Ag3O4Ta [C2/c, no. 15]
functional: r2SCAN shifted to the HSE06 gap
refractive index at 589 nm normal to the bc plane: 2.26
n (E ∥ b, λ = 589 nm): 2.32
refractive index along the c axis at 589 nm: 2.42

Bi2O5Rb2 [P1, no. 1]
functional: r²SCAN
energy above the convex hull: 29 meV/atom
E_coh per atom: 3.58 eV per atom
crystallographic density Dx: 5.93 g/cm^3
SOC-corrected formation energy: -1.234 eV per atom

FeNi2Ir [P4/mmm]
functional: r²SCAN
ΔEf: -0.12 eV per atom

Sr2GaBi4 [I4/mmm]
functional: r2SCAN+rVV10
ΔEf: -0.53 eV per atom

Al3LaNi [I4mm, no. 107]
functional: r²SCAN
average Bader volume of La: 22.3 Å^3
average Bader volume of Ni: 26.5 Å^3
average Bader volume of Al: 15.8 Å^3

RbH2AsO4 [Fdd2]
functional: r2SCAN shifted to the HSE06 gap
direct-transition absorption onset at α = 1 × 10⁴ cm⁻¹: 6.35 eV
calculated absorption onset energy minus bandgap: 0.30 eV
direct-transition absorption onset at α = 10 × 10⁴ cm⁻¹: 7.19 eV
α_direct at λ = 589 nm: 0.00 per μm
ideal solar cell efficiency η (thickness L = 0.5 μm, direct absorption): 0.0 %

InIr2SiSr2 [P4mm, no. 99]
functional: r²SCAN
nearest-neighbour Ir–Si distance: 2.40 Å
nearest-neighbour Ir–In distance: 2.72 Å
nearest-neighbour Sr–Ir distance: 3.16 Å
nearest-neighbour Sr–In distance: 3.21 Å

In2MoTi5 [I4/mmm, no. 139]
functional: r²SCAN
second-order elastic constant C11: 215 GPa
second-order elastic constant C12: 71.8 GPa
second-order elastic constant C13: 92.3 GPa
second-order elastic constant C33: 170 GPa
second-order elastic constant C44: 58.1 GPa
second-order elastic constant C66: 46.6 GPa

ScTiCoRh [P4mm]
functional: r²SCAN
nearest-neighbour Ti–Co distance: 2.58 Å
nearest-neighbour Ti–Rh distance: 2.67 Å
nearest-neighbour Sc–Co distance: 2.76 Å

Al2SeTe2 [Imm2, no. 44]
functional: r2SCAN+rVV10
mean Bader charge on aluminum atoms: 2.06 e
mean Bader charge on tellurium atoms: -1.34 e
mean Bader charge on selenium atoms: -1.43 e

Sc3PdGa5 [P-62m]
functional: r²SCAN
n(Ga 4p) per atom summed over filled states: 2.4
band center ε_4p − EF of occupied Ga states: -3.30 eV

C14H11NO3 [P21]
functional: r2SCAN+rVV10
modulus of rigidity (G): 4.3 GPa
E-modulus: 11.1 GPa
negative ratio of transverse to axial strain: 0.30
crystallographic density Dx: 1.39 g/cm^3
bulk modulus (K): 9.0 GPa
universal elastic anisotropy index: 2.1